Simulation summary

Formula	Space group	Case	Functional	Remark	Formation energy E_f [eV]
GaAl6As6Sb	Cm	neutral As-on-Al antisite (site 2 of 6), 42-atom cell, from the pure elements	GGA-PBEsol	-	1.99
Mn3NbTi2	P4/mmm	neutral vacant Nb site, vs. pure elements, 24 atoms/cell	MACE-MPA-0 (machine-learned potential)	-	3.37
Bi2S6Ta3	P63/mcm	neutral He at an interstitial site, vs. pure elements, 44 atoms/cell	MACE-MPA-0 (machine-learned potential)	-	0.04
BW3	Cmcm	neutral vacant B site, B-rich limit, 24-atom supercell	PET-OMAD-S (machine-learned potential)	-	2.56
ordered Cd0.5Zn0.5Se0.25Te0.75	Pm	neutral O at an interstitial site, vs. pure elements, 32 atoms/cell	r2SCAN meta-GGA	-	-0.33
Cd3Mg3S4Te2	Cm	neutral vacant S site (site 3 of 4), vs. pure elements, 36 atoms/cell	MS0	doubtful: it includes the strain energy of another functional's geometry	2.94
InNb12Pd3	Pmmm	neutral vacant Nb site (site 4 of 5), vs. pure elements, 32 atoms/cell	r2SCAN-L	doubtful: it includes the strain energy of another functional's geometry	2.15
Hf2Mg2Ti	I4/mmm	neutral H at an interstitial site, vs. pure elements, 25 atoms/cell	HSE06 hybrid DFT	doubtful: it includes the strain energy of another functional's geometry	-0.80
Ir3LaZn2	P6/mmm	neutral Zn self-interstitial, vs. pure elements, 36 atoms/cell	N12	doubtful: it includes the strain energy of another functional's geometry	-0.49
AlSc2Zn3	P63/mmc	neutral vacant Zn site, vs. pure elements, 36 atoms/cell	DFT-LDA	doubtful: it includes the strain energy of another functional's geometry	1.84
BiMgO3	R-3	neutral H at an interstitial site, vs. pure elements, 70 atoms/cell	r2SCAN meta-GGA	-	-0.76
As2CdHg4I4	P21	neutral vacant Hg site (site 4 of 4), vs. pure elements, 44 atoms/cell	optB88-vdW	doubtful: it includes the strain energy of another functional's geometry	1.66